DFT results

We ran r2SCAN meta-GGA on the perfect 60° dislocation in GaP in F-43m (Burgers vector 1/2⟨110⟩, line along ⟨110⟩, glide plane (111), core structure: glide set, with a 5/7 ring and a single period, dipole array with cores 19 Å apart) (remark: not checked against measurements) and found that its shortest Ga-P bond (at the P core) is 2.29 Å, its longest Ga-P bond (at the P core) is 2.52 Å and its P-P bond length (at the P core) is 2.21 Å.